(001) rock salt yttrium monobismuthide surface (Fm3̄m), film thickness 6.3 Å; PBE; average distance from each atom to its closest neighbor 3.154 Å; film thickness measured between the outermost atomic centers 3.603 Å; shortest interatomic distance 3.154 Å
SiGe₃O₈ (C2), neutral O vacancy (site 3 of 4), supercell of 24 atoms; r²SCAN; mean radial displacement of the defect's first coordination shell (positive outward) -0.282 Å; maximum host-atom displacement 0.394 Å